Calculated properties

barium strontium titanium oxide Ba₂SrTi₃O₉ [P4/mmm, No. 123], -0.5% uniaxial strain along [001] by GGA-PBE → lattice constant a 3.997 Å, lattice constant c 11.91 Å, density 5.668 g/cm³, mean distance to the nearest neighbour 2.149 Å, shortest distance from O to its first shell of neighbours 1.937 Å, longest distance from O to its first shell of neighbours 2.014 Å